YV0.75Mn0.25O3 (space group Pnma), random alloy; r²SCAN+U; mixing enthalpy: 4.9 meV atom⁻¹; regular-solution interaction parameter: 0.131 eV per shared site; net spin magnetization: 0.50 μB/atom; ρ: 5.53 g/cm³; volume in excess of the Vegard's law prediction: 0.2 %
Y4Zr3O12 (space group P-1), Zr vacancy, site 2i at 0.15 0.6 0.33; r²SCAN with HSE06 band edges; number of unpaired electrons in the +4 charge state: 2; number of unpaired electrons in the +3 charge state: 1; number of unpaired electrons in the +2 charge state: 0.00; number of unpaired electrons in the +1 charge state: 1; number of unpaired electrons in the 0 charge state: 0.00; number of unpaired electrons in the -1 charge state: 1